Simulation summary

Formula  Space group  System  Theory  Remark  Result
Ir(100) with one Ir atom 3.8 Å below the surface replaced by B  -  relaxed B position: off-site  RPBE on rescaled rev-vdW-DF2 geometries  the same calculation in rev-vdW-DF2 missed its lab check on pure metals; the real surface reconstructs, unlike this one  substitution energy of B for Ir (B referenced to gas-phase BH3 minus 3/2 H2, Ir to solid Ir) 0.65 eV
otherwise H-saturated Ge(110) surface  -  band of the Ge-H stretch of GeH bonded to three Ge (2 modes per cell) at the reacting site before the step SiH3* → SiH* + H2(g) (at two bonded surface atoms (Ge-SiH3 and Ge-H)), slab model with a cell area of 1.4 nm²  r²SCAN+rVV10  not checked against measurements; this method's intensities are noisy on Si and Ge, and weak ones by twofold or more  infrared intensity I_⊥ (per cell, field perpendicular to the surface plane) 29 km/mol
non-crystalline Ga2O3  -  Ga atom (neighbours O at 1.87, 2.01, 2.04 and 2.05 Å; H at 1.52 Å; nearest metal Ga at 3.10 Å; 1.52 Å from the defect) at an O vacancy holding two H (charge 0; as two H on metals; the missing O was bonded to 3 Ga; nearest metals Ga at 1.8 Å, Ga at 1.8 Å, Ga at 2.5 Å, Ga at 3.1 Å and Ga at 3.5 Å)  LAK on r²SCAN geometries  such values missed their lab check; a learned potential made the glass  nuclear quadrupole coupling constant C_Q of ⁷¹Ga -40.6 MHz; electric field gradient asymmetry parameter 0.47
aluminum nitride  P63mc, #186  1/3[-1-123](11-22) slip, interplanar spacing 1.01 Å at the slip plane  LDA on r²SCAN geometries  not checked against measurements  unstable stacking-fault energy, relaxed only along the normal 3898 mJ/m²
amorphous In-Zn oxide (In:Zn = 1:3)  -  Zn atom (bonded to 5 O at 2.00 to 2.17 Å), defect-free, quenched sample 1  HSE06 on r²SCAN geometries  such values missed their lab check; a learned potential made the glass  C_Q(⁶⁷Zn) 16.8 MHz
gaseous MgCp(OMe)  -  -  PBE0-D3(BJ)  -  Mg-C bond length (central atom to ligand) 2.302 angstrom; Mg-O bond length (central atom to ligand) 1.764 angstrom; central Mg atomic charge from intrinsic atomic orbitals 1.77 e; QTAIM atomic charge q(Mg) at the central atom 1.73 e
clean (111) facet of Cu  -  inhibitor layer of methanesulfonic acid (bound by MeSO3H → CH3SO3* + ½ H2), 1.48 nm² periodic slab model  r²SCAN+rVV10  this method missed its lab check on layers' densities and losses  saturated surface coverage, with filling stopped when sites run out or the energy gain per further molecule is more than 0.8 eV below that of the first 5.4 molecules per nm²
amorphous MoO3, OH coverage 4.1 nm⁻² (native MoOx model)  -  full inhibitor layer of trimethoxy(propyl)silane (bound by Si(nPr)(OMe)3 → SiC5H13O2* + CH3O*), inhibitor coverage 1.4 nm⁻² (molecules), 1.46 nm² cell  r²SCAN+rVV10  not fully relaxed; one patch of a glass that a learned potential made; the reference surface relaxed to a lower form  mean surface-adsorbate Si-O bond length 1.67 angstrom; mean Bader (QTAIM) charge of a molecule's largest adsorbed fragment 0.89 e; dipole moment change per cell with respect to the uninhibited surface (positive end outward = positive) 1.02 e Å